Computed values

At the r2SCAN+rVV10 level, Tl$_{2}$HgSn$_{3}$Cl$_{8}$ in No. 160 shows a calculated lowest direct bandgap including spin-orbit interaction of 2.56 eV.

At the r2SCAN+rVV10 level, Sr(SeH)I in No. 186 shows an abs(C$_{Q}$) for H of 0.125 MHz, a highest-frequency H NQR line of 0.094 MHz, a main component V$_{zz}$ of the EFG tensor at Se of 37.6 ×10²¹ V/m², an electric field gradient asymmetry η at the selenium nucleus of 0.00, a main component V$_{zz}$ of the EFG tensor at I of -2.45 ×10²¹ V/m² and an electric field gradient asymmetry η at the iodine nucleus of 0.00.

At the r2SCAN+rVV10 level, Ba$_{2}$GaSbAs in No. 11 shows a stiffness coefficient c$_{11}$ of 43.6 GPa, a stiffness coefficient c$_{12}$ of 14.2 GPa, a stiffness coefficient c$_{13}$ of 21.0 GPa, a stiffness coefficient c$_{22}$ of 39.0 GPa, a stiffness coefficient c$_{23}$ of 27.1 GPa and a stiffness coefficient c$_{33}$ of 56.7 GPa.

According to DFT-r2SCAN, ordered Hf$_{1.5}$Zr$_{0.5}$Pd in No. 99 has a mean Hf Bader volume of 17.4 Å3, a mean Zr Bader volume of 17.0 Å3 and a mean Pd Bader volume of 22.6 Å3.